tetragonal LaIr4Ge6 [No. 121], (001) facet, 8.9 Å film
functional: GGA-PBEsol
E_surf: 1.27 J/m²

orthorhombic Sc2Pt2Ga [No. 71], (100) facet, 6.3 Å film
functional: GGA-PBEsol
E_surf: 1.68 J/m²

C15 NbCo2, W_Nb, 1 in 8
functional: r²SCAN
cell parameter a: 6.657 Å
average nearest-neighbor distance at the 16-coordinate dopant site: 2.768 Å
change in average atomic volume: -0.574 %

trigonal Sr2CN2F2 [No. 164], Cl_F, 1 in 8
functional: r²SCAN
cell parameter a: 4.087 Å
length of lattice vector c: 8.495 Å
average nearest-neighbor distance at the 10-coordinate dopant site: 2.969 Å
change in average atomic volume: 4.434 %

orthorhombic Ba2Pt5Ga4 [No. 69], Va_Pt^× (site 1 of 3), 33-atom cell
functional: r2SCAN+SOC
N(E) within ~0.4 eV of EF: 0.384 states/eV per atom

tetragonal Zr2Cu2Si2AsP [No. 99], Pt_Cu, 1 in 8
functional: optB88-vdW
N(E) within ~0.4 eV of EF: 0.184 states/eV per atom

IrCo [P-6m2], (11-20) surface, 4.0 Å film
functional: r²SCAN
N(E) within ~0.2 eV of EF: 0.998 states/eV per atom
spin polarization P close to the Fermi level: -41.56 %

trigonal SrFeO6I [No. 149], (11-20) facet, 7.8 Å film
functional: GGA-PBEsol
remark: not the ground state; doubtful: the cell isn't fully relaxed
ionization energy: 5.69 eV